Computed values

## lead tin telluride (Pb4Sn3Te7) (space group C2/m, No. 12)
MACE-MPA-0 (machine-learned potential) results
lowest optical phonon frequency at Γ (imaginary shown as negative): 14.78 cm⁻¹

## tungsten molybdenum silicide (WMo2Si6) (space group C222, No. 21), +2% uniaxial strain along [100]
PBE results
lowest optical phonon frequency at Γ (imaginary shown as negative): 164.2 cm⁻¹

## barium gallium tantalum nitride (Ba2GaTaN4) (space group P4mm, No. 99)
MACE-MPA-0+D3(BJ) (machine-learned potential) results
lowest optical phonon frequency at Γ (imaginary shown as negative): 70.69 cm⁻¹

## 4H-GeC (space group P63mc)
LDA results
lowest optical phonon frequency at Γ (imaginary shown as negative): 124.4 cm⁻¹